Simulation summary

Task: estimate the r2SCAN-L result for Ni<sub>3</sub>Sn<sub>4</sub> (C2/m) (pressurized to 10 GPa).
Answer: mean density of states in a window of roughly ±0.2 eV centred on E<sub>F</sub> 0.372 states/eV per atom

Q: What does DFT-HSE06 give for fcc Ir?
A: The mean density of states in a window of roughly ±0.2 eV centred on E<sub>F</sub> is 0.715 states/eV per atom and the average electron speed at the Fermi level is 9.590 10⁵ m/s.

Task: estimate the WC result for TaCoCuAl (Pmm2).
Answer: mean density of states in a window of roughly ±0.2 eV centred on E<sub>F</sub> 0.696 states/eV per atom and average electron speed at the Fermi level 3.103 10⁵ m/s

Task: estimate the vdW-DF3-opt2 result for Sr<sub>2</sub>PtZnN (P4/mmm) (lattice parameters set to Sr<sub>2</sub>NiZnN values) (remark: doubtful).
Answer: mean density of states in a window of roughly ±0.2 eV centred on E<sub>F</sub> 0.613 states/eV per atom

Task: estimate the DFT-r2SCAN result for Co2ZnGe2 (P-3m1).
Answer: mean density of states in a window of roughly ±0.2 eV centred on E<sub>F</sub> 0.603 states/eV per atom, intraband plasma frequency ω<sub>p</sub> (isotropic average) 4.659 eV, ab-plane unscreened plasma frequency 5.145 eV, unscreened plasma frequency along c 3.488 eV, ρ<sub>0λ</sub> averaged over transport directions 10.33 10⁻¹⁶ Ω m² and basal-plane resistivity scaling figure of merit (ρ<sub>0λ</sub>) 8.195 10⁻¹⁶ Ω m²

Q: What does BEEF-vdW give for Ta<sub>2</sub>W<sub>3</sub>CN<sub>4</sub> (P-6m2) (lattice parameters set to Ta<sub>2</sub>Nb<sub>3</sub>CN<sub>4</sub> values)?
A: The mean density of states in a window of roughly ±0.2 eV centred on E<sub>F</sub> is 0.420 states/eV per atom.

Q: What does DFT-PBEsol give for La<sub>2</sub>Ni<sub>3</sub>Ge (P-6m2) ((0001) plane strained biaxially by +1%)?
A: The mean density of states in a window of roughly ±0.2 eV centred on E<sub>F</sub> is 0.677 states/eV per atom, the elastic strain energy is 2.068 meV atom⁻¹ and the average in-plane stress (tensile positive) is 1.680 GPa.

Task: estimate the LDA (VWN) result for Cu3BiS4 (P-43m).
Answer: mean density of states in a window of roughly ±0.2 eV centred on E<sub>F</sub> 0.604 states/eV per atom

Task: estimate the DFT-r2SCAN result for WCoGe (P63mc).
Answer: mean density of states in a window of roughly ±0.2 eV centred on E<sub>F</sub> 0.872 states/eV per atom, intraband plasma frequency ω<sub>p</sub> (isotropic average) 3.265 eV, ab-plane unscreened plasma frequency 2.706 eV, unscreened plasma frequency along c 4.163 eV, ρ<sub>0λ</sub> averaged over transport directions 12.14 10⁻¹⁶ Ω m² and basal-plane resistivity scaling figure of merit (ρ<sub>0λ</sub>) 14.95 10⁻¹⁶ Ω m²

Q: What does r2SCAN+D4 give for Zn<sub>2</sub>Si (Fm-3m) ((001) plane strained biaxially by +2%)?
A: The mean density of states in a window of roughly ±0.2 eV centred on E<sub>F</sub> is 0.192 states/eV per atom, the average electron speed at the Fermi level is 10.00 10⁵ m/s, the elastic strain energy is 3.811 meV atom⁻¹ and the average in-plane stress (tensile positive) is 1.709 GPa.

Task: estimate the DFT-r2SCAN result for MgAgZn2 (P4/mmm) (on the lattice of MgPdZn2).
Answer: mean density of states in a window of roughly ±0.2 eV centred on E<sub>F</sub> 0.269 states/eV per atom, average electron speed at the Fermi level 12.08 10⁵ m/s, intraband plasma frequency ω<sub>p</sub> (isotropic average) 9.019 eV, ab-plane unscreened plasma frequency 9.260 eV, unscreened plasma frequency along c 8.516 eV and ρ<sub>0λ</sub> averaged over transport directions 8.267 10⁻¹⁶ Ω m²

Q: What does optB88-vdW give for HfSi<sub>2</sub> (P6<sub>2</sub>22)?
A: The mean density of states in a window of roughly ±0.2 eV centred on E<sub>F</sub> is 0.367 states/eV per atom.

Task: estimate the WC result for VRu<sub>2</sub>Zn (P4/mmm).
Answer: mean density of states in a window of roughly ±0.2 eV centred on E<sub>F</sub> 0.697 states/eV per atom and average electron speed at the Fermi level 3.466 10⁵ m/s

Q: What does WC give for TaNbIn (I4mm)?
A: The mean density of states in a window of roughly ±0.2 eV centred on E<sub>F</sub> is 0.750 states/eV per atom and the average electron speed at the Fermi level is 3.664 10⁵ m/s.

Q: What does DFT-PBEsol give for TaTiSi4 (C2/m) (on the lattice of ZrTiSi4)?
A: The mean density of states in a window of roughly ±0.2 eV centred on E<sub>F</sub> is 0.401 states/eV per atom, the intraband plasma frequency ω<sub>p</sub> (isotropic average) is 5.690 eV and the ρ<sub>0λ</sub> averaged over transport directions is 11.06 10⁻¹⁶ Ω m².

Q: What does r2SCAN+rVV10 give for Zr3MnO (Pm-3m) (-2% uniaxial strain along [110])?
A: The mean density of states in a window of roughly ±0.2 eV centred on E<sub>F</sub> is 0.707 states/eV per atom, the DOS spin polarization near E<sub>F</sub> is -30.92 %, the largest on-site spin moment is 4.069 μ_B, the elastic strain energy is 3.396 meV atom⁻¹ and the stress along the uniaxial loading direction (positive for tension) is -3.095 GPa.

Task: estimate the optPBE-vdW result for CeOsSi<sub>3</sub> (I4mm).
Answer: mean density of states in a window of roughly ±0.2 eV centred on E<sub>F</sub> 1.041 states/eV per atom

Task: estimate the r2SCAN+SOC result for Ca<sub>2</sub>Rh<sub>2</sub>Hg (Immm) (lattice parameters set to Ca<sub>2</sub>Rh<sub>2</sub>Zn values).
Answer: mean density of states in a window of roughly ±0.2 eV centred on E<sub>F</sub> 0.487 states/eV per atom

Task: estimate the WC result for Mg<sub>6</sub>Pd<sub>2</sub>Zn (P-3m1).
Answer: mean density of states in a window of roughly ±0.2 eV centred on E<sub>F</sub> 0.300 states/eV per atom

Task: estimate the HISS result for CaAuAl (P-62m) (on the lattice of CaCuAl).
Answer: mean density of states in a window of roughly ±0.2 eV centred on E<sub>F</sub> 0.426 states/eV per atom

Task: estimate the WC result for Ta<sub>2</sub>V<sub>2</sub>CN (P3m1) (lattice parameters set to Ta<sub>2</sub>Nb<sub>2</sub>CN values).
Answer: mean density of states in a window of roughly ±0.2 eV centred on E<sub>F</sub> 0.551 states/eV per atom

Task: estimate the DFT-PBEsol result for SbPSe (Immm).
Answer: mean density of states in a window of roughly ±0.2 eV centred on E<sub>F</sub> 0.674 states/eV per atom

Task: estimate the DFT (LDA) result for Ta2ZrSi2C5 (P3m1) (on the lattice of Ta2TiSi2C5).
Answer: mean density of states in a window of roughly ±0.2 eV centred on E<sub>F</sub> 0.347 states/eV per atom

Q: What does DFT (LDA) give for HgS (Fm-3m) (on the lattice of PbS)?
A: The mean density of states in a window of roughly ±0.2 eV centred on E<sub>F</sub> is 0.622 states/eV per atom and the average electron speed at the Fermi level is 4.623 10⁵ m/s.